Computed values

magnesium cadmium mercury telluride MgCd3Hg4Te8 in No. 6 / r2SCAN / lattice parameter along the a axis 8.004 angstrom / b 4.635 angstrom / length of lattice vector c 15.19 angstrom
magnesium yttrium nickel silicide MgYNi2Si2 in No. 164, (11-20) slab, 4.0 Å thin film / BLYP / calculated band gap 0.00 eV
Mn-Pd-Au compound MnPd2Au in No. 123 / PBEsol / lattice parameter along the a axis 3.935 angstrom / length of lattice vector c 3.851 angstrom
Ti-Ta-W-Mo compound Ti2TaW2Mo4 in No. 12, (100) slab, 6.4 Å thin film / EAM (force field) / specific surface energy 2.15 J m⁻²
Ca-Co-Sn compound Ca2CoSn8 in No. 123 / HSE06 / near-Fermi-level density of states (DOS, window half-width ≈ 0.4 eV) 0.349 states/eV per atom
pyrite-type palladium diselenide / OFR2 (remark: doubtful: it includes the strain energy of another functional's geometry) / enthalpy of formation -0.30 eV/atom
Sr-Cu-Al compound Sr2Cu3Al6 in No. 189, (10-10) slab, 13.4 Å thin film / PET-MAD-S 1.6 (machine-learned potential) / specific surface energy 0.98 J m⁻²
InGaSSe in No. 31, V_S^× defect, 32-atom supercell, elemental reference states / HSE06 (remark: doubtful: it includes the strain energy of another functional's geometry) / defect formation energy 2.40 eV
La2Ir in P-3m1, (10-10) surface, 14.6 Å film / WC / calculated band gap 0.00 eV
strontium silver telluride SrAg2Te2 in No. 164, (10-11) slab, 7.1 Å thin film / LDA / conduction band minimum below the vacuum level 3.24 eV
tungsten titanium molybdenum telluride W2TiMoTe8 in No. 187, Ti_W^× defect, 36-atom supercell, elemental reference states / HSE06 (remark: doubtful: it includes the strain energy of another functional's geometry) / defect formation energy -1.15 eV
Si2CGe in No. 26, V_C^× defect (site 2 of 2), 32-atom supercell, elemental reference states / r2SCAN / defect formation energy 1.00 eV
La-Pd-Ni-Cu compound La2PdNiCu in No. 11, (001) slab, 14.0 Å thin film / PBEsol / mean distance to the closest neighbouring atom 2.628 angstrom / slab thickness d between the centres of the outermost atoms 12.05 angstrom / shortest interatomic distance 2.368 angstrom
Mg-Ga compound Mg2Ga in No. 155 / AM05 (remark: doubtful: it includes the strain energy of another functional's geometry) / enthalpy of formation -0.07 eV/atom; vs lab value: Mg2Ga (P-62c): formation enthalpy -0.0941 eV/atom (derived from measured fusion and liquid mixing enthalpies, fusion and mixing calorimetry)
Ni-Ag-In compound Ni4Ag3In3 in No. 164, Ni_i^× defect, 30 atoms per supercell / r2SCAN / maximum change in position of a host atom 0.188 angstrom
magnesium cadmium zinc oxide MgCdZn4O6 in No. 12 / PBEsol / volume 10.3 Å³/atom
Pt2SnSi2 in P63/mmc, Ga substituting for Sn, 1 in 8 / PBEsol / near-Fermi-level density of states (DOS, window half-width ≈ 0.4 eV) 0.301 states/eV per atom
In8P3As5 in No. 156, V_As^× defect (site 4 of 5), 48 atoms per supercell / r2SCAN / average outward breathing displacement of the defect's nearest neighbours -0.357 angstrom / maximum change in position of a host atom 0.433 angstrom
Co-Pd compound Co3Pd in No. 139, Cu_Co defect (site 2 of 2), 6.67% Cu doping / r2SCAN / lattice parameter along the a axis 3.676 angstrom / length of lattice vector c 7.143 angstrom / average distance from the dopant site to its 12 nearest neighbors 2.601 angstrom / relative change in volume per atom 0.336 %
Rh-Co compound RhCo4 in No. 166, (0001) slab, 10.1 Å thin film / r2SCAN (remark: doubtful: it includes the strain energy of another functional's geometry) / specific surface energy 2.25 J m⁻²
LiCaAs in Pnma, (001) surface, 11.8 Å film / r2SCAN / conduction band minimum below the vacuum level 1.62 eV
InGa3TeSe2S in No. 6 / HSE06+D3 / D_calc 4.974 g cm⁻³ / mean distance to the closest neighbouring atom 2.474 angstrom / lattice parameter along the a axis 6.666 angstrom / b 3.849 angstrom / length of lattice vector c 16.70 angstrom / interaxial angle β in the conventional cell 90.84 degrees
HfTeHI in No. 160 / HSE06+D3 / volume 22.4 Å³/atom
Ru2CoAl2 in I4/mmm / r2SCAN / enthalpy of formation -0.33 eV/atom